{"formula": "MgHg2SeTe2", "sg": "P3m1, no. 156", "case": "in the CdHg2SeTe2 lattice", "xc": "PBE0", "calculated minimum direct energy gap [eV]": 0.883}